DFT results

pyrochlore Ti2Y2O7 by DFT (r2SCAN) → mean on-site interatomic force constant (IFC) for Y 195 N/m, mean on-site interatomic force constant (IFC) for Ti 286 N/m, mean on-site interatomic force constant (IFC) for O 195 N/m
CdC2O2N2H6I2 in P-1 by hybrid DFT (HSE06) → high-frequency dielectric constant ε∞ 3.09, n 1.76, refractive index anisotropy (Δn) 0.120, reflectance R (hν < Eg) 0.076, high-frequency polarizability α∞ 22.1 Å³ per formula unit